First-principles data

tetragonal BaTiO3 (barium titanium oxide) in P4mm, No. 99, tetragonal perovskite structure, in shear on (010) along [001], other stresses relaxed by r2SCAN meta-GGA (remark: in r2SCAN the structure is unstable, or nearly so, even before it's strained) => Ti-O bond length (most elongated bond of this type) under a shear strain of 0% 1.993 angstrom, Ti-O bond length (most elongated bond of this type) under a shear strain of 1.4% 2.221 angstrom, Ti-O bond length (most elongated bond of this type) under a shear strain of 1.92% 2.227 angstrom, Ti-O bond length (most elongated bond of this type) under a shear strain of 2.4% 2.233 angstrom, Ti-O bond length (most elongated bond of this type) under a shear strain of 3.5% 2.249 angstrom, Ti-O bond length (most elongated bond of this type) under a shear strain of 7% 2.331 angstrom